Calculated properties

Within r2SCAN meta-GGA, Ba2CoCrO5 (Ima2) is found to have a magnetic moment of 0.00 μB/atom.

Within DFT-LDA, TaZrTi2O8 (P422) is found to have a magnetic moment of 0.08 μB/atom.

EuPt (P63/mmc) was studied in r2SCAN meta-GGA, where its magnetic moment equals 3.50 μB/atom.

VO2 (C2/m) was studied in HISS, where its magnetic moment equals 0.33 μB/atom.

Within vdW-DF-cx, Co4Ni (Immm) (-1% biaxial strain parallel to (100)) is found to have a magnetic moment of 1.38 μB/atom.

Co3Al4 (I4/mmm) (+1.5% biaxial strain parallel to (001)) was studied in PBEsol+SOC, where its magnetic moment equals 0.34 μB/atom.

Within HSE06 hybrid DFT, Na3Mn2SbO6 (C2/m) is found to have a magnetic moment of 0.00 μB/atom.

Within WC, Co2AlSi (Fm-3m) (antiferromagnetic order between adjacent (001) planes) is found to have a magnetic moment of 0.00 μB/atom.

Within r2SCAN meta-GGA, RbFeO6I (P312) (pressure: 5 GPa) is found to have a magnetic moment of 0.22 μB/atom.

K3MoS4 (I-43m) was studied in r2SCAN meta-GGA, where its magnetic moment equals 0.12 μB/atom.

KUCuS3 (Cmcm) (+1.5% uniaxial strain parallel to [001]) was studied in BEEF-vdW, where its magnetic moment equals 0.33 μB/atom.

Within PBEsol+SOC, GdCuF6 (R-3m) is found to have a magnetic moment of 1.12 μB/atom.

LaFeO3 (R-3c) was studied in GAM, where its magnetic moment equals 0.98 μB/atom. Measurements on LaFeO3 (orthorhombic perovskite, Pnma) find a saturation moment per atom of 0.0088 μB (single crystal, in a saturating field, weak ferromagnetic moment of canted antiferromagnet, bulk).

Within WC, Mo2FeB2 (P4/mbm) (+1.6% biaxial strain parallel to (110)) is found to have a magnetic moment of 0.37 μB/atom.

Within r2SCAN meta-GGA, TaVO4 (Pmn21) (lattice fixed to that of TaNbO4) is found to have a magnetic moment of 0.33 μB/atom.

Within GGA-PBEsol, MnFe3CoNi (Pm) (lattice fixed to that of MnFe3PdNi) is found to have a magnetic moment of 1.89 μB/atom.